Computed values

Formula & Space group & System & Theory & Theoretical widest gap near the Fermi level [eV] & Theoretical gap between filled and empty levels [eV] \\
\hline
In$_{2}$Ga$_{2}$PAs$_{3}$ & P1, triclinic & point defect Sn$_{\mathrm{In}}$ (site 1 of 4), 1 in 8 & HSE & 0.660 & 0.000 \\
BaSrNCl & R3m & La substituting for Sr, 1 in 7 & r²SCAN+rVV10 & 1.619 & 0.000 \\